Simulation summary

organosilicate glass (SiCOH) with two methyl groups to three Si (modelled as Si27C18O45H54), one Cl2 molecule, at one cell's lowest site, centred 2.29 Å from the nearest atom of the undisturbed glass, closest contact Cl to O 2.71 Å | r2SCAN on r2SCAN+rVV10 geometries (remark: not checked against measurements; the glass is a bond-switching model; for the intact gas, which may also react with the glass) | gas insertion energy E$_{ins}$ (w.r.t. the free gas, negative for binding) -0.14 eV
amorphous ternary oxide containing gallium and zinc in a mole ratio of 1 to 1, Ga atom (bonded to 4 O; 3.94 Å from the defect) at an O vacancy holding two H (charge 0; as two H on metals; the missing O was bonded to 2 Ga and 1 Zn; nearest metals Ga at 1.8 Å, Zn at 1.9 Å, Ga at 2.2 Å, Zn at 3.2 Å and Ga at 3.2 Å) | HSE06 on r2SCAN geometries (remark: such values missed their lab check; a learned potential made the glass) | ⁷¹Ga quadrupolar coupling constant C_Q 21.6 MHz
amorphous InGaZnO$_4$ containing one interstitial N$_2$ molecule, site: beside a void, form at q = 0: N$_2$ molecule, metal bonds: none on either N, E$_C$ − E$_F$ = 0 eV, reference: N$_2$(g) | HSE06 (relaxed in HSE06) (remark: a learned potential made the glass; not checked against measurements; without dispersion; one site in one model) | formation energy of the defect in the 0 charge state 0.69 eV
amorphous In-Ga-Zn oxide (In:Ga:Zn = 2:2:1), O atom (bonded to 2 Ga and 1 Zn at 1.83 to 1.93 Å), defect-free, quenched sample 6 | LAK on r2SCAN geometries (remark: such values missed their lab check; a learned potential made the glass) | ¹⁷O C_Q 5.30 MHz
free-standing (211) slab of antipolar orthorhombic (Pbca) Hf$_{0.5}$Zr$_{0.5}$O$_2$ with 2 cation layers, indexing cell: 10.0 × 5.2 × 5.1 Å, cation order: alternating Hf/Zr planes, adsorbates: none | r2SCAN+rVV10 (remark: not checked against measurements; it may have no barrier to the lower form; only metastable) | surface stress along the 7.29 Å cell edge (tensile positive) 3.89 N/m | surface stress perpendicular to the 7.29 Å cell edge (tensile positive) 3.73 N/m | absolute shear surface stress along the 7.29 Å lattice vector 0.22 N/m
aqueous cleavage of the Si-O bond of SiF2-O in the ring SiF2O(SiH2O)3 (a cluster model of SiO2) by water (helped by H3PO4), 3 extra explicit H2O, [etchant] = 1 M, associative pathway | B3LYP-D4/C-PCM (remark: this method missed its lab check) | ΔG at 25 °C from the lower to the upper of the two points defining the ωB97M-V barrier 51.1 kJ mol⁻¹
methylated a-SiO$_2$ (SiOCH model) with 2.8 Si-CH$_3$ and 1.4 OH per nm², reaction O-H* + Ru(EtCp)2 → O-Ru(EtCp)* + EtCpH (Ru(EtCp)2 = bis(ethylcyclopentadienyl)ruthenium) at a full inhibitor layer of hexamethyldisilazane (bound by SiMe3(NHSiMe3) + H* → SiC3H9* + SiC3H11N; 0.7 per nm²), 1.45 nm² supercell, gas pressure 10 Pa | transition-state theory on r2SCAN+rVV10 (remark: not checked against measurements; one patch of a glass that a learned potential made; the slab may have a lower form; with estimated vibrations) | common logarithm of k$_{des}$ in s⁻¹ for the volatile product at 250 °C 4.9 | log10 of the reactive sticking coefficient at 250 °C -24.0
oxidative attack of Br$_2$ on the Ge–Si bond of the Ge(SiH$_3$)(OH)$_2$–SiH$_3$ cluster model of SiGe in water, extra explicit H2O: 3, etchant: 1 mol/L, mechanism: one-step oxidation | ωB97M-V/C-PCM//B3LYP-D4 (remark: this method missed its lab check) | complexation free energy at 25 °C (reactant complex minus separated reactants) 22.3 kJ mol⁻¹ | G(TS) − G(separated reactants) at 25 °C for forming Ge-Br and Si-Br while breaking Ge-Si and Br-Br 87.9 kJ mol⁻¹ | free energy of the product complex with respect to the isolated reactants at 25 °C -289.1 kJ mol⁻¹
amorphous 3:1:2 indium-gallium-zinc oxide, In atom (bonded to 5 O; to 6 O without the defect; 2.26 Å from the defect) at an O vacancy holding one H (charge -1; as H on metal; the missing O was bonded to 2 In and 1 Ga; nearest metals In at 2.0 Å, In at 2.3 Å, Ga at 2.4 Å, Ga at 3.0 Å and Zn at 3.5 Å) | HSE06 on r2SCAN geometries (remark: such values missed their lab check, which had only other elements; a learned potential made the glass; metals trap two of the electrons, and in HSE06 such forms are almost never as stable as charge +1) | ¹¹⁵In quadrupolar coupling constant C_Q 337 MHz
amorphous 2:1:1 indium-gallium-zinc oxide, O atom (bonded to 1 In and 2 Ga; 3.19 Å from the defect) at interstitial H (charge -1; as H on metal; nearest metals Zn at 1.6 Å, In at 1.8 Å, In at 3.2 Å, In at 3.4 Å and Ga at 3.5 Å) | r2SCAN meta-GGA (remark: such values missed their lab check; a learned potential made the glass; usually not the lowest form at this charge; includes a lasting rearrangement of the glass) | ¹⁷O C_Q 4.45 MHz | η$_Q$ 0.67
dissociation of adsorbed CH$_3$CH(CH$_3$)CHC(CH$_3$)CH$_3$ into adsorbed CH$_3$C(CH$_3$)CHC(CH$_3$)CH$_3$ and H on Ru(0001) | harmonic transition-state theory on r2SCAN+rVV10//rev-vdW-DF2 (remark: the same calculation in rev-vdW-DF2 missed its lab check on barriers) | log10 of the rate constant of the forward reaction in s⁻¹ at 200 °C 12.1 | log10 of the rate constant of the forward reaction in s⁻¹ at 300 °C 12.3 | log10 of the rate constant of the forward reaction in s⁻¹ at 400 °C 12.4 | log10 of the reverse reaction rate per site in s⁻¹ at unit coverages and 300 °C 5.8 | log10 γ at 300 °C, γ = reaction probability per gas-surface collision 0.0
gaseous WCl5(C2H4)⁺, singlet, cation of: pentachloro(ethylene)tungsten | ωB97X-D3(BJ) | zero-point energy correction 1.704 eV
carbon diffusion in bulk body-centered cubic tungsten | r2SCAN meta-GGA (remark: this method missed its lab check) | migration barrier of the interstitial C 1.61 eV
AlMe3 adsorbed on amorphous Al2O3 with 7.2 F per nm², coverage 0.90 per nm², reacted: split into AlC2H6 (on F) and CH3 (on Al), 1 Al-C bond opened | RPBE-D3//r2SCAN+rVV10 (remark: not checked against measurements; one small patch, and a learned potential made the glass; counts from the monomer, though the vapour can be largely dimers; the surface is metastable, as it has a lower form; other products may be lower) | reactive adsorption energy relative to the gas-phase molecule (negative = exothermic) -1.67 eV
gas-phase reaction GaCl2(NiPr2) → GaHCl2 + iPrN=CMe2 | PBE0-D3(BJ) (remark: not checked against measurements) | ΔrH(298 K) 110.6 kJ mol⁻¹ | ΔS(298 K, 1 bar) for the reaction 194 J/(mol K)
gas-phase reaction SbH2(NiPr2) → SbH2 + NiPr2 | a collision-limit estimate on r2SCAN-D4//PBE0-D3(BJ) (remark: not checked against measurements) | log₁₀ of the upper-bound high-pressure-limit rate coefficient in s⁻¹ at 200 °C 0.3 | log₁₀ of the upper-bound high-pressure-limit rate coefficient in s⁻¹ at 300 °C 3.5 | log₁₀ of the upper-bound high-pressure-limit rate coefficient in s⁻¹ at 400 °C 5.8